Calculated properties

Within transition-state theory on optB88-vdW//r²SCAN+rVV10 (no better than guessing on published processes), the initial uptake of (cyclopentadienyl)tris(dimethylamido)hafnium with no inhibitor on TiN(111), with a full layer of NH in the places of the next N versus amorphous SiO2 with 4.1 OH per nm² (p_precursor = 10 Pa) (remark: r2SCAN+rVV10 missed its lab check on sticking probabilities; first steps on ideal surfaces, not a film's selectivity; one patch of a glass that a learned potential made; the slab has a lower form; this approach missed its lab check on selectivity; uptake on NH-covered TiN may be too high) is found to have a log10 of the uptake rate on NH-covered TiN over that on SiO2 at 150 °C of -18.5, a log10 of the uptake rate on NH-covered TiN over that on SiO2 at 250 °C of -16.7 and a log10 of the uptake rate on NH-covered TiN over that on SiO2 at 350 °C of -15.5.